First-principles data

BaPF [Cmcm] was studied in r2SCAN, where its colour CIELAB (L*) equals 65, its colour CIELAB (a*) equals -2, its colour CIELAB (b*) equals 36 and its colour CIELAB (C*) equals 36.
orthorhombic La2Rh4IrB4 [Fmmm] was studied in r2SCAN, where its colour CIELAB (L*) equals 77, its colour CIELAB (a*) equals 0.00, its colour CIELAB (b*) equals 8 and its colour CIELAB (C*) equals 8.
Within r2SCAN, Sc2Pt2Al3Ge [Cm] is found to have a colour CIELAB (L*) of 77, a colour CIELAB (a*) of 0.00, a colour CIELAB (b*) of 3 and a colour CIELAB (C*) of 3.
orthorhombic Ba2Pt8Ge [Amm2] was studied in r2SCAN, where its colour CIELAB (L*) equals 80, its colour CIELAB (a*) equals 0.00, its colour CIELAB (b*) equals 3 and its colour CIELAB (C*) equals 3.
Within r2SCAN, orthorhombic La3Ni4In4 [Immm] is found to have a colour CIELAB (L*) of 81, a colour CIELAB (a*) of -3, a colour CIELAB (b*) of 2 and a colour CIELAB (C*) of 4.
Within r2SCAN+rVV10, 1T-TiSeS is found to have a colour CIELAB (L*) of 69, a colour CIELAB (a*) of 10, a colour CIELAB (b*) of 17 and a colour CIELAB (C*) of 20.
hexagonal Ru6PdP4 [P-6m2] was studied in r2SCAN, where its colour CIELAB (L*) equals 78, its colour CIELAB (a*) equals -2, its colour CIELAB (b*) equals 5 and its colour CIELAB (C*) equals 5.
Within r2SCAN, orthorhombic ScPd5Au6 [Immm] is found to have a colour CIELAB (L*) of 80, a colour CIELAB (a*) of 2, a colour CIELAB (b*) of 1 and a colour CIELAB (C*) of 3.